Compound & Functional & Remark & Relative energy vs. the Pca21 polymorph [meV per atom] \\
\hline
anatase-type zirconium(IV) oxide & LDA & doubtful: it includes the strain energy of another functional's geometry & 71.63 \\